DFT results

At the ωB97M-V//r2SCAN+rVV10 level, the reaction C-H* + RuO4 → C-(RuO4·H)* at a full inhibitor layer of octylphosphonic acid (bound by OctPO3H2 + OH* → PC8H18O3* + H2O; 0.7 per nm²) on methylated amorphous SiO2 (a model of SiOCH), with 2.8 Si-CH3 and 1.4 OH per nm² (1.45 nm² cell) (remark: not checked against measurements; an unconfirmed saddle; one patch of a glass that a learned potential made; the slab may have a lower form) shows a TS energy relative to separated reactants of 0.72 eV, a ΔE‡ (from the adsorbed state) of 1.21 eV and a shift of the transition-state energy by the inhibitor, inhibited less uninhibited surface, each at its best site of -0.07 eV.

At the optB88-vdW//r2SCAN+rVV10 level, the reaction [C3H8N]* + HfCp(NMe2)3 → NMe2* + [C3H8N]Hf(C5H5)(NMe2)2* (HfCp(NMe2)3 = (cyclopentadienyl)tris(dimethylamido)hafnium) at a full inhibitor layer of trimethylamine (bound by NMe3 → C3H8N* + ½ H2; 3.4 per nm²) on W (110), bare (simulation cell cross-section 1.48 nm²) (remark: not checked against measurements; from a constrained structure, not a true saddle) shows a TS energy relative to separated reactants of 2.52 eV and a ΔE‡ (from the adsorbed state) of 3.39 eV.

At the r2SCAN+rVV10 level, the reaction MoCl5 → MoCl4* + Cl* at a full inhibitor layer of acetylacetone (enol) (bound by Hacac → C5H7O2* + ½ H2; 2.5 per nm²), less one molecule per cell, on Ru (0001), bare (simulation cell cross-section 1.57 nm²) (remark: not checked against measurements) shows a TS energy relative to separated reactants of -4.62 eV, a shift of the transition-state energy by the inhibitor, inhibited less uninhibited surface, each at its best site of 1.20 eV and a reaction energy before product desorption, relative to the separated reactants of -5.21 eV.